First-principles data

(111)-oriented phosphorus pentabromide surface [P4/nmm, #129]; r²SCAN+rVV10; E_surf: 0.14 J m-2
(113)-oriented LTT Pr2NiO4 surface; r²SCAN+U; E_surf: 1.20 J m-2
(121)-oriented La2MgGeO6 surface [Fdd2, #43]; DFT-r2SCAN; E_surf: 1.26 J m-2
(100)-oriented TaPtCu surface [Ama2, #40]; DFT-r2SCAN; E_surf: 1.88 J m-2
(010)-oriented Cs2Cu2TiTe4 surface [C222, #21]; DFT-r2SCAN (remark: may be polar); E_surf: 0.68 J m-2
(100)-oriented BiSbSe3 surface [P2_1/m, #11]; r²SCAN+rVV10; E_surf: 0.23 J m-2
(20-21)-oriented ZrTiVMn3 surface [P6_3mc, #186], spin-restricted; DFT-PBEsol; E_surf: 2.95 J m-2
(01-12)-oriented CuSnCl3 surface [R-3c, #167]; r²SCAN+rVV10; E_surf: 0.17 J m-2
(111)-oriented Fe2CoPd surface [Fm-3m, #225]; DFT-r2SCAN; E_surf: 2.05 J m-2
CrIr2MoO10 [P1], (011) surface; DFT-r2SCAN; E_surf: 0.95 J m-2
NiCoMnMo4B7N7S8Cl6 [P3], (0001) surface; r²SCAN+rVV10; E_surf: 0.12 J m-2
(221)-oriented Mg3ZrB6O14 surface [Cm, #8]; DFT-r2SCAN; E_surf: 1.18 J m-2